Calculated properties

Q: What does DFT-PBEsol give for hexagonal CaCdSn (space group P6<sub>3</sub>mc, hexagonal)?
A: The volume is 25.5 Å³ per atom.

Task: estimate the AM05 result for orthorhombic NbCuNi<sub>6</sub> (space group Cmmm, orthorhombic) (under 8 GPa pressure).
Answer: volume 10.9 Å³ per atom